- Mg2Zn2S3Te (Amm2): PBEsol energy of formation -0.93 eV/atom
- TiSnS2Se2 (P2/m): PET-OMAD-S (machine-learned potential) (remark: doubtful: it includes the strain energy of another functional's geometry) energy of formation -0.76 eV/atom
- NiS (nickel sulphide) (P42/mmc, No. 131): PBEsol energy of formation -0.39 eV/atom; vs measured: NiS (α): formation enthalpy = -82 kJ/mol
- HfRhGe (P-62m, No. 189): vdW-DF-cx (remark: doubtful: it includes the strain energy of another functional's geometry) energy of formation -0.89 eV/atom
- HfZrSn2O8 (Pmm2): r²SCAN energy of formation -2.57 eV/atom
- SnPb5C2Ge4 (C2, No. 5): PET-OMAD-S (machine-learned potential) energy of formation 0.73 eV/atom
- W2Mo (I4/mmm, No. 139): PET-OMat-S (machine-learned potential) energy of formation -0.01 eV/atom
- EuAl2Ga2 (I4/mmm, No. 139): PBE energy of formation -0.43 eV/atom
- ZnCd3Se4 (I-42m): r2SCAN+D4 energy of formation -0.59 eV/atom
- GeGa2Te4 (R3m, No. 160), two-dimensional crystal, layer number N = 1: SevenNet-l3i5 (machine-learned potential) (remark: doubtful: it includes the strain energy of another functional's geometry) energy of formation -0.15 eV/atom
- SrCaTiSnO6 (Pmmm): r²SCAN (remark: doubtful: it includes the strain energy of another functional's geometry) energy of formation -2.94 eV/atom
- SnSi7 (C2/m, No. 12): PBE (remark: doubtful: it includes the strain energy of another functional's geometry) energy of formation 0.08 eV/atom
- In4TeSe2S (Pm, No. 6): MACE-MPA-0+D3(BJ) (machine-learned potential) energy of formation -0.45 eV/atom
- Sc5InN6 (C2/m, No. 12): PBEsol energy of formation -1.68 eV/atom
- TiCd (P4/nmm, No. 129): PBEsol energy of formation -0.09 eV/atom
- SrCaZnN2 (Cmcm, No. 63): MACE-MPA-0 (machine-learned potential) energy of formation -0.66 eV/atom
- CdZn5Se5Te (Cm, No. 8): r²SCAN energy of formation -0.77 eV/atom
- Pt3NiSi4 (Pmc21, No. 26): MACE-MPA-0 (machine-learned potential) energy of formation -0.64 eV/atom
- La4N3H3 (P2/m): PBEsol energy of formation -1.09 eV/atom
- Al3InGa2As6 (P1, No. 1): PBE+D4 (remark: doubtful: it includes the strain energy of another functional's geometry) energy of formation -0.31 eV/atom
- LaCu3Pt2 (P6/mmm): PBE (remark: doubtful: it includes the strain energy of another functional's geometry) energy of formation -0.50 eV/atom
- Li3Ag3Sn2 (Pmmm): PW91 (remark: doubtful: it includes the strain energy of another functional's geometry) energy of formation -0.24 eV/atom
- In2GaSb3 (P3m1, No. 156): PBEsol energy of formation -0.07 eV/atom
- SrMnO3 (strontium manganese trioxide) (P63/mmc, No. 194): PBEsol (remark: not the ground state) energy of formation -2.33 eV/atom
- Ti2FeCo2Ga (Cmcm, No. 63): PBE energy of formation -0.37 eV/atom
- NbSTe (R3m): vdW-DF-C09 (remark: doubtful: it includes the strain energy of another functional's geometry) energy of formation -0.82 eV/atom
- TiIrBr6 (C2, No. 5): PBE+D3(BJ) energy of formation -0.92 eV/atom
- Ti2NbRu3 (Cmmm): optB88-vdW (remark: doubtful: it includes the strain energy of another functional's geometry) energy of formation -0.57 eV/atom
- SiGeO4 (Cmmm, No. 65): MACE-MPA-0 (machine-learned potential) energy of formation -2.27 eV/atom
- NbN (niobium(III) nitride) (I41md, No. 109): MACE-MPA-0+D3(BJ) (machine-learned potential) energy of formation -1.11 eV/atom; vs measured: NbN (phase not stated): formation enthalpy = -56.2 kcal/mol (298 K)
- WSSe (R3m, No. 160): PBE+D3(BJ) energy of formation -0.76 eV/atom
- TaMo2ReS8 (Imm2, No. 44): optB88-vdW energy of formation -1.14 eV/atom